Computed values

r²SCAN+rVV10 gives the reaction Se-Se + H2O → Se-OH + H-Se of one molecule with one Se-Se bond in As₂Se₃ glass (at one 2.36 Å bond picked for a low product, with the attacked Se bonded to 1 Se and 1 As, and the leaving Se to 1 Se and 1 As at an angle of 108° to the bond, with the molecule beside it, before it reacts) (remark: a learned potential made the glass) a QTAIM charge of the attacked Se center of -0.20 e, a leaving Se Bader charge of -0.16 e, a Bader effective charge of the O atom originating from the molecule of -1.25 e and a q_Bader(transferred H) of 0.60 e.